Calculated properties

| Compound | Space group | System | Method | Result |
|---|---|---|---|---|
| La3TiO6 | P-62m | - | WC | mean density of states in a window of roughly ±0.2 eV centred on E_F 0.444 states/eV per atom; spin polarization P close to the Fermi level 75.93 %; largest single-site spin moment (m_max) 0.466 Bohr magnetons |
| VNbN₂ | Pmm2, orthorhombic | -0.8% (001) biaxial strain | r2SCAN | mean density of states in a window of roughly ±0.2 eV centred on E_F 0.112 states/eV per atom; E(ε) − E(0) 2.990 meV per atom; average of the two in-plane principal stresses (tension taken as positive) -6.224 GPa |
| ScSb₃STe₅ | R3m, rhombohedral | - | MACE-MPA-0+D3(BJ) (machine-learned potential) | elastic stiffness constant C44 24.27 GPa |
| Zn₂CdO₃ | I4̄m2, tetragonal | +1.5% (001) biaxial strain | HSE06@PBE | computed VBM–CBM gap 1.8 eV |